Crystal; Space group; System; Theory; Remark; Result
Ni2PdRuB2; Fmm2; -; LDA; doubtful: the average over energy may be far from the value at the Fermi level itself, and can even change the other way; density of states within about 0.4 eV of the Fermi energy 0.717 states/eV per atom
MgCd3S3Se; P3m1; neutral S vacancy (site 1 of 3), 32-atom cell; TASK; -; "theoretical widest band gap in the vicinity of the Fermi level 2.739 eV; theoretical energy gap between occupied and unoccupied states 2.739 eV"
MoSTe; Pnma; Br substituting for S, 1 in 8; BEEF-vdW; doubtful: it includes the strain energy of another functional's geometry; substitution energy E_sub 1.58 eV
L21 AlCo2Ta; -; Cr atom occupying an Al lattice site, sublattice concentration 1/8; PBEsol+DMFT; -; "largest long-lived d-shell local moment in the paramagnetic state 3.576 μB; maximum instantaneous local moment of a d shell 3.799 μB"
GaPt2Ti2Sb; I-42d; -; PBEsol; -; "elastic modulus C13 124.1 GPa; elastic modulus C33 209.0 GPa; elastic modulus C44 72.87 GPa; ν_H 0.330; aggregate compressional wave velocity V_P 4.779 km s⁻¹; polycrystalline transverse sound velocity 2.410 km s⁻¹"
Al4Co3; R3m; -; SevenNet-l3i5 (machine-learned potential); -; bulk modulus B 145 GPa
ordered In0.5Al0.375Ga0.125S0.75Se0.25; -; isolated sheet; PBEsol+D3; -; harmonic mean of the directional hole effective masses 3.295 mₑ
ZrY4N5; I4/m; neutral Zr-on-Y antisite, supercell size: 30 atoms; MS-PBEl; -; density of states within about 0.4 eV of the Fermi energy 0.178 states/eV per atom
MgCa5; P-6m2; -; PBEsol; -; "lattice parameter a 3.799 Å; unit-cell edge length c 18.18 Å"
ZnBeS2; Pna2_1; Al atom occupying a Zn lattice site, sublattice concentration 1/8; SG4; -; substitution energy E_sub 1.62 eV
Sc2MnRh3; P-3m1; -; PBEsol; -; lowest Γ-point phonon frequency excluding acoustic modes (imaginary reported as negative) 139.5 cm^-1
Hf5C4N; C2/m; -; HISS; -; theoretical band-gap energy 0.00 eV
dihafnium silicide (Hf2Si); P-62m; -; PET-MAD-S 1.6 (machine-learned potential); -; "elastic modulus C44 98.08 GPa; ν_H 0.252; aggregate compressional wave velocity V_P 4.510 km s⁻¹; polycrystalline transverse sound velocity 2.597 km s⁻¹; Debye temperature from elastic constants 322.8 K"
Pt2Pd4In; C2/m; (110) surface, 10.7 Å film; WC; doubtful: it includes the strain energy of another functional's geometry; E_surf 2.01 J m-2
IrPS3Se; C2/m; isolated sheet, layer number N = 1; r²SCAN+D3(BJ)-ATM+SOC; doubtful: it includes the strain energy of another functional's geometry; E_f -0.36 eV atom⁻¹
rubidium tin trichloride (RbSnCl3); P2_1/m; -; r2SCAN; -; E_f -1.63 eV atom⁻¹